r²SCAN+U gives triclinic FrCoF4 (P-1, No. 2) a mean atoms-in-molecules (AIM) basin volume for Fr of 40.0 Å^3, a mean atoms-in-molecules (AIM) basin volume for Co of 7.3 Å^3 and a mean atoms-in-molecules (AIM) basin volume for F of 15.5 Å^3.

r²SCAN+rVV10 gives triclinic C24H34N4O6 (P-1, No. 2) a mean atoms-in-molecules (AIM) basin volume for C of 8.4 Å^3, a mean atoms-in-molecules (AIM) basin volume for H of 5.6 Å^3, a mean atoms-in-molecules (AIM) basin volume for O of 17.4 Å^3 and a mean atoms-in-molecules (AIM) basin volume for N of 13.8 Å^3.

r2SCAN predicts that KNOF2 (Pnma) has a mean atoms-in-molecules (AIM) basin volume for K of 19.3 Å^3, a mean atoms-in-molecules (AIM) basin volume for N of 9.6 Å^3, a mean atoms-in-molecules (AIM) basin volume for O of 15.8 Å^3 and a mean atoms-in-molecules (AIM) basin volume for F of 16.7 Å^3.

r2SCAN gives monoclinic EuSi(PO4)2 (C2/m, No. 12) a mean atoms-in-molecules (AIM) basin volume for Eu of 19.0 Å^3, a mean atoms-in-molecules (AIM) basin volume for Si of 2.4 Å^3, a mean atoms-in-molecules (AIM) basin volume for P of 2.7 Å^3 and a mean atoms-in-molecules (AIM) basin volume for O of 14.1 Å^3.

r2SCAN predicts that hexagonal BaLa2Zn6 (P6/mmm, No. 191) has a mean atoms-in-molecules (AIM) basin volume for Ba of 26.5 Å^3, a mean atoms-in-molecules (AIM) basin volume for La of 24.7 Å^3 and a mean atoms-in-molecules (AIM) basin volume for Zn of 23.6 Å^3.

r2SCAN gives La3In7 (Cmmm) a mean atoms-in-molecules (AIM) basin volume for La of 24.6 Å^3 and a mean atoms-in-molecules (AIM) basin volume for In of 29.0 Å^3.

r²SCAN+U gives cubic Cs4CaNp3O12 (Im-3m, No. 229) a mean atoms-in-molecules (AIM) basin volume for Cs of 28.2 Å^3, a mean atoms-in-molecules (AIM) basin volume for Ca of 12.9 Å^3, a mean atoms-in-molecules (AIM) basin volume for Np of 14.1 Å^3 and a mean atoms-in-molecules (AIM) basin volume for O of 14.2 Å^3.

r²SCAN+U gives trigonal NiPtRhO6 (P-31c, No. 163) a mean atoms-in-molecules (AIM) basin volume for Ni of 9.0 Å^3, a mean atoms-in-molecules (AIM) basin volume for Pt of 11.6 Å^3, a mean atoms-in-molecules (AIM) basin volume for Rh of 10.1 Å^3 and a mean atoms-in-molecules (AIM) basin volume for O of 10.7 Å^3.

r2SCAN predicts that monoclinic Sc5Pt2Ga5 (C2/m, No. 12) has a mean atoms-in-molecules (AIM) basin volume for Sc of 11.9 Å^3, a mean atoms-in-molecules (AIM) basin volume for Pt of 26.1 Å^3 and a mean atoms-in-molecules (AIM) basin volume for Ga of 21.8 Å^3.

r2SCAN predicts that orthorhombic Y5Si2Se2 (Cmce, No. 64) has a mean atoms-in-molecules (AIM) basin volume for Y of 17.2 Å^3, a mean atoms-in-molecules (AIM) basin volume for Si of 30.0 Å^3 and a mean atoms-in-molecules (AIM) basin volume for Se of 32.5 Å^3.

r2SCAN predicts that CaMgInSn (Pmmm) has a mean atoms-in-molecules (AIM) basin volume for Ca of 14.4 Å^3, a mean atoms-in-molecules (AIM) basin volume for Mg of 9.9 Å^3, a mean atoms-in-molecules (AIM) basin volume for In of 35.8 Å^3 and a mean atoms-in-molecules (AIM) basin volume for Sn of 40.0 Å^3.

r2SCAN gives orthorhombic La3Ni6Sb5 (Pmmn, No. 59) a mean atoms-in-molecules (AIM) basin volume for La of 21.8 Å^3, a mean atoms-in-molecules (AIM) basin volume for Ni of 15.2 Å^3 and a mean atoms-in-molecules (AIM) basin volume for Sb of 25.5 Å^3.

r2SCAN predicts that monoclinic NaScCr2O8·2H2O (C2/c, No. 15) has a mean atoms-in-molecules (AIM) basin volume for Na of 9.1 Å^3, a mean atoms-in-molecules (AIM) basin volume for Sc of 8.4 Å^3, a mean atoms-in-molecules (AIM) basin volume for Cr of 7.1 Å^3, a mean atoms-in-molecules (AIM) basin volume for O of 16.2 Å^3 and a mean atoms-in-molecules (AIM) basin volume for H of 1.6 Å^3.

r2SCAN predicts that tetragonal Ca5Ge3 (I4/mcm, No. 140) has a mean atoms-in-molecules (AIM) basin volume for Ca of 16.5 Å^3 and a mean atoms-in-molecules (AIM) basin volume for Ge of 45.6 Å^3.

r2SCAN gives CaY2Sn9 (P4/mmm) a mean atoms-in-molecules (AIM) basin volume for Ca of 14.3 Å^3, a mean atoms-in-molecules (AIM) basin volume for Y of 17.2 Å^3 and a mean atoms-in-molecules (AIM) basin volume for Sn of 29.4 Å^3.

r2SCAN predicts that tetragonal Nb4MnPt5 (P4/mmm, No. 123) has a mean atoms-in-molecules (AIM) basin volume for Nb of 13.2 Å^3, a mean atoms-in-molecules (AIM) basin volume for Mn of 10.6 Å^3 and a mean atoms-in-molecules (AIM) basin volume for Pt of 19.1 Å^3.